First-principles data

formula & symmetry & functional & result \\
\hline
Cu2CoSiO5 & C2/m & r²SCAN+U & mean free path at which the normalized cumulative κ$_{ph}$ reaches 0.5 at 300 K in r²SCAN+U BTE calculations 63.0 nm; Γ$_{4ph}$/Γ$_{total}$ of heat-carrying phonons at 300 K (r2SCAN+U, BTE) 11.8 %; Δκ$_{lat}$/κ$_{lat}$ on full isotopic enrichment of every element (r2SCAN+U, 300 K) 0.2 % \\
gadolinium molybdate (Gd$_2$Mo$_3$O$_{12}$) & C2/c, #15 & r²SCAN+U & mean free path at which the normalized cumulative κ$_{ph}$ reaches 0.5 at 300 K in r²SCAN+U BTE calculations 4.3 nm; Γ$_{4ph}$/Γ$_{total}$ of heat-carrying phonons at 300 K (r2SCAN+U, BTE) 19.0 % \\
Cu5O2(AsO4)2 & P-1 & r²SCAN+U & mean free path at which the normalized cumulative κ$_{ph}$ reaches 0.5 at 300 K in r²SCAN+U BTE calculations 22.4 nm; Γ$_{4ph}$/Γ$_{total}$ of heat-carrying phonons at 300 K (r2SCAN+U, BTE) 20.0 %; fraction of bulk lattice thermal conductivity retained at a grain size of 50 nm (300 K, r2SCAN+U) 67.5 % \\
Bi$_3$FeO$_7$ & P2$_1$, #4 & r²SCAN+U & mean free path at which the normalized cumulative κ$_{ph}$ reaches 0.5 at 300 K in r²SCAN+U BTE calculations 29.3 nm; Γ$_{4ph}$/Γ$_{total}$ of heat-carrying phonons at 300 K (r2SCAN+U, BTE) 7.7 % \\
lithium nickel vanadate (LiNiVO$_4$) & Imma, #74 & r²SCAN+U & mean free path at which the normalized cumulative κ$_{ph}$ reaches 0.5 at 300 K in r²SCAN+U BTE calculations 33.9 nm; Γ$_{4ph}$/Γ$_{total}$ of heat-carrying phonons at 300 K (r2SCAN+U, BTE) 6.0 % \\
CaLaFeTaO$_6$ & Pc, #7 & r²SCAN+U & mean free path at which the normalized cumulative κ$_{ph}$ reaches 0.5 at 300 K in r²SCAN+U BTE calculations 35.7 nm; Γ$_{4ph}$/Γ$_{total}$ of heat-carrying phonons at 300 K (r2SCAN+U, BTE) 5.9 % \\
barium monoferrite (BaFe$_2$O$_4$) & Cmc2$_1$, #36 & r²SCAN+U & mean free path at which the normalized cumulative κ$_{ph}$ reaches 0.5 at 300 K in r²SCAN+U BTE calculations 40.1 nm; Γ$_{4ph}$/Γ$_{total}$ of heat-carrying phonons at 300 K (r2SCAN+U, BTE) 7.7 % \\
La2NiTiO6 & P21/c & r²SCAN+U & mean free path at which the normalized cumulative κ$_{ph}$ reaches 0.5 at 300 K in r²SCAN+U BTE calculations 74.6 nm; Γ$_{4ph}$/Γ$_{total}$ of heat-carrying phonons at 300 K (r2SCAN+U, BTE) 4.7 %; fraction of bulk lattice thermal conductivity retained at a grain size of 50 nm (300 K, r2SCAN+U) 52.4 % \\
Y2MnFeO6 & P21/c & r²SCAN+U & mean free path at which the normalized cumulative κ$_{ph}$ reaches 0.5 at 300 K in r²SCAN+U BTE calculations 28.6 nm; Γ$_{4ph}$/Γ$_{total}$ of heat-carrying phonons at 300 K (r2SCAN+U, BTE) 7.0 % \\
Mn2GeO4 & Fd-3m & r²SCAN+U & mean free path at which the normalized cumulative κ$_{ph}$ reaches 0.5 at 300 K in r²SCAN+U BTE calculations 58.3 nm; Γ$_{4ph}$/Γ$_{total}$ of heat-carrying phonons at 300 K (r2SCAN+U, BTE) 6.0 % \\
Li$_2$Ni$_3$AlO$_6$ & C2, #5 & r²SCAN+U & mean free path at which the normalized cumulative κ$_{ph}$ reaches 0.5 at 300 K in r²SCAN+U BTE calculations 48.2 nm; relative weight of four-phonon (4ph) interactions in the overall scattering of heat-conducting phonons at 300 K from r2SCAN+U 8.01 % \\
LaMnSbO$_6$ & P312, #149 & r²SCAN+U & mean free path at which the normalized cumulative κ$_{ph}$ reaches 0.5 at 300 K in r²SCAN+U BTE calculations 29.2 nm; Γ$_{4ph}$/Γ$_{total}$ of heat-carrying phonons at 300 K (r2SCAN+U, BTE) 5.0 % \\
magnesium chromite (MgCr$_2$O$_4$) & Fd$\bar{3}$m, #227 & r²SCAN+U & mean free path at which the normalized cumulative κ$_{ph}$ reaches 0.5 at 300 K in r²SCAN+U BTE calculations 249.6 nm; Γ$_{4ph}$/Γ$_{total}$ of heat-carrying phonons at 300 K (r2SCAN+U, BTE) 3.2 % \\
Cu5V2O10 & P21/c & r²SCAN+U & mean free path at which the normalized cumulative κ$_{ph}$ reaches 0.5 at 300 K in r²SCAN+U BTE calculations 6.8 nm; Γ$_{4ph}$/Γ$_{total}$ of heat-carrying phonons at 300 K (r2SCAN+U, BTE) 21.2 % \\
K$_2$Cu$_3$Ge$_5$O$_{14}$ & P$\bar{1}$, #2 & r²SCAN+U & mean free path at which the normalized cumulative κ$_{ph}$ reaches 0.5 at 300 K in r²SCAN+U BTE calculations 19.9 nm; Γ$_{4ph}$/Γ$_{total}$ of heat-carrying phonons at 300 K (r2SCAN+U, BTE) 18.0 % \\
Ni2Ge3O8 & C2/m & r²SCAN+U & mean free path at which the normalized cumulative κ$_{ph}$ reaches 0.5 at 300 K in r²SCAN+U BTE calculations 102.5 nm; Γ$_{4ph}$/Γ$_{total}$ of heat-carrying phonons at 300 K (r2SCAN+U, BTE) 2.9 % \\
Mg$_2$CoTa$_2$O$_8$ & C2/c, #15 & r²SCAN+U & mean free path at which the normalized cumulative κ$_{ph}$ reaches 0.5 at 300 K in r²SCAN+U BTE calculations 36.5 nm; Γ$_{4ph}$/Γ$_{total}$ of heat-carrying phonons at 300 K (r2SCAN+U, BTE) 4.6 % \\
NiTi$_2$O$_5$ & C2/c, #15 & r²SCAN+U & mean free path at which the normalized cumulative κ$_{ph}$ reaches 0.5 at 300 K in r²SCAN+U BTE calculations 39.3 nm; Γ$_{4ph}$/Γ$_{total}$ of heat-carrying phonons at 300 K (r2SCAN+U, BTE) 5.1 %; fraction of bulk lattice thermal conductivity retained at a grain size of 50 nm (300 K, r2SCAN+U) 57 % \\
orthorhombic nickel arsenate & - & r²SCAN+U & mean free path at which the normalized cumulative κ$_{ph}$ reaches 0.5 at 300 K in r²SCAN+U BTE calculations 80.2 nm; Γ$_{4ph}$/Γ$_{total}$ of heat-carrying phonons at 300 K (r2SCAN+U, BTE) 3.0 %; fraction of bulk lattice thermal conductivity retained at a grain size of 50 nm (300 K, r2SCAN+U) 41.9 % \\
Cu$_2$CoB$_2$O$_6$ & P2$_1$/c, #14 & r²SCAN+U & mean free path at which the normalized cumulative κ$_{ph}$ reaches 0.5 at 300 K in r²SCAN+U BTE calculations 22.3 nm; Γ$_{4ph}$/Γ$_{total}$ of heat-carrying phonons at 300 K (r2SCAN+U, BTE) 14.5 % \\
Mn$_2$FeTaO$_6$ & R3, #146 & r²SCAN+U & mean free path at which the normalized cumulative κ$_{ph}$ reaches 0.5 at 300 K in r²SCAN+U BTE calculations 55.8 nm; Γ$_{4ph}$/Γ$_{total}$ of heat-carrying phonons at 300 K (r2SCAN+U, BTE) 5.6 % \\
Ca$_2$V$_3$O$_8$ & C2/m, #12 & r²SCAN+U & mean free path at which the normalized cumulative κ$_{ph}$ reaches 0.5 at 300 K in r²SCAN+U BTE calculations 31.5 nm; Γ$_{4ph}$/Γ$_{total}$ of heat-carrying phonons at 300 K (r2SCAN+U, BTE) 5.0 % \\
olivine iron phosphate & - & r²SCAN+U & mean free path at which the normalized cumulative κ$_{ph}$ reaches 0.5 at 300 K in r²SCAN+U BTE calculations 41.4 nm; Γ$_{4ph}$/Γ$_{total}$ of heat-carrying phonons at 300 K (r2SCAN+U, BTE) 5.2 % \\
spinel Cu$_2$GeO$_4$ & I4$_1$/amd, #141 & r²SCAN+U & mean free path at which the normalized cumulative κ$_{ph}$ reaches 0.5 at 300 K in r²SCAN+U BTE calculations 65.3 nm; Γ$_{4ph}$/Γ$_{total}$ of heat-carrying phonons at 300 K (r2SCAN+U, BTE) 12.0 % \\